First-principles data

SiH2Cl2 on a TiN(111) slab whose next N layer is fully exchanged for O, intact molecule, surface coverage 1.08 nm^-2 by r2SCAN+rVV10 (remark: an idealized termination) => minimum nonbonded Cl(ads)···Ti(surf) distance 3.89 Å, maximum adsorption-induced Si–Cl bond length change 0.002 Å, maximum adsorption-induced Si–H bond length change 0.000 Å